| Crystal | Space group | Theory | 298 K rms displacement ⟨u_c²⟩^(1/2) of bromine atoms [Å] | rms vibrational amplitude of bromine in a direction perpendicular to c at 298 K [Å] |
|---|---|---|---|---|
| K3B6O10Br | R3m, no. 160 | r2SCAN | 0.156 | 0.134 |